DFT results

Within rev-vdW-DF2, NaSb4I12Br7Cl24 (No. 1) is found to have a density of 3.60 g/cm³ and an energy above competing phases of 36 meV/atom.
the strontium bismuth sulfide Sr7Bi2S10 (No. 5) (no spin) was studied in r²SCAN+rVV10, where its density equals 4.23 g/cm³ and its cohesive energy equals 4.49 eV/atom.
the lithium hafnium nitride Li7Hf14N18 (No. 162) was studied in r2SCAN, where its density equals 10.99 g/cm³, its energy above competing phases equals 27 meV/atom, its cohesive energy equals 6.45 eV/atom and its states at Fermi level equals 0.17 per eV per atom.
intermetallic CaLuTl2 (No. 123) was studied in r2SCAN, where its density equals 9.64 g/cm³, its energy above competing phases equals 21 meV/atom, its cohesive energy equals 3.05 eV/atom and its states at Fermi level equals 0.53 per eV per atom.
LiSi6N4 (No. 9) was studied in r2SCAN, where its density equals 2.67 g/cm³, its energy above competing phases equals 66 meV/atom and its cohesive energy equals 5.28 eV/atom.
the barium rhodium phosphide BaRh2P4 (No. 139) was studied in r2SCAN, where its density equals 5.85 g/cm³, its energy above competing phases equals 52 meV/atom, its cohesive energy equals 4.66 eV/atom and its states at Fermi level equals 0.45 per eV per atom.
Within r²SCAN+rVV10, the potassium magnesium chloride K2MgCl4 (No. 227) is found to have a density of 1.96 g/cm³, an energy above competing phases of 78 meV/atom and a cohesive energy of 3.49 eV/atom.
In2GaN3 (Cmc21) was studied in r2SCAN, where its density equals 6.74 g/cm³, its energy above competing phases equals 13 meV/atom and its cohesive energy equals 3.94 eV/atom.
NaLa7Ni8O16(O2)8 (No. 2) was studied in r²SCAN+U, where its density equals 5.25 g/cm³ and its states at Fermi level equals 0.162 per eV per atom.
Within r2SCAN, NaCaGd2AlTiO8 (No. 113) is found to have a density of 5.71 g/cm³ and a cohesive energy of 6.36 eV/atom.
the magnesium hafnium nitride MgHfN2 (No. 166) was studied in PBEsol, where its density equals 8.62 g/cm³.
Within SCAN, La2O2(CO3) (No. 15) is found to have a density of 5.38 g/cm³.
Within r2SCAN, tetragonal TaNi3 is found to have a density of 12.35 g/cm³, an energy above competing phases of -73 meV/atom, a cohesive energy of 5.82 eV/atom and a states at Fermi level of 0.36 per eV per atom.
LiCu3AlSbO6 (No. 5) was studied in r2SCAN, where its density equals 5.55 g/cm³, its energy above competing phases equals 4 meV/atom and its cohesive energy equals 4.68 eV/atom.
Within r²SCAN+U, the zinc iron aluminum oxide Zn4FeAlO7 (No. 10) is found to have a density of 3.44 g/cm³ and an energy above competing phases of 168 meV/atom.
Within r²SCAN+rVV10, Cs2PdAu2 (Cmcm) is found to have a density of 7.84 g/cm³, an energy above competing phases of 79 meV/atom, a cohesive energy of 2.91 eV/atom and a states at Fermi level of 0.35 per eV per atom.
Within r2SCAN, the tungsten carbide W3C2 (No. 157) is found to have a density of 16.36 g/cm³, a cohesive energy of 7.80 eV/atom and a states at Fermi level of 0.397 per eV per atom.
the nickel hafnium titanium oxide NiHfTiO5 (No. 62) was studied in r²SCAN+U, where its density equals 6.19 g/cm³ and its energy above competing phases equals 86 meV/atom.
Sr8Zn15PdO24 (Pmm2) (no spin) was studied in HSE06, where its density equals 6.04 g/cm³.
Sc4CO3 (No. 139) was studied in r2SCAN, where its density equals 4.37 g/cm³, its energy above competing phases equals 3 meV/atom, its cohesive energy equals 6.75 eV/atom and its states at Fermi level equals 0.27 per eV per atom.
Within r²SCAN+rVV10, K2Bi(BO3)(CO3) (No. 166) is found to have a density of 4.31 g/cm³, an energy above competing phases of 34 meV/atom and a cohesive energy of 5.17 eV/atom.
the scandium titanium germanide Sc2Ti3Ge3 (No. 193) was studied in r2SCAN, where its density equals 5.33 g/cm³, its energy above competing phases equals 134 meV/atom, its cohesive energy equals 4.90 eV/atom and its states at Fermi level equals 0.51 per eV per atom.
Within r2SCAN, Y2Ta2O5N2 (No. 98) is found to have a density of 7.72 g/cm³, an energy above competing phases of 42 meV/atom and a cohesive energy of 7.30 eV/atom.
Within r2SCAN, MgMoN2 (P63/mmc) is found to have a density of 6.38 g/cm³, an energy above competing phases of -217 meV/atom and a cohesive energy of 5.30 eV/atom.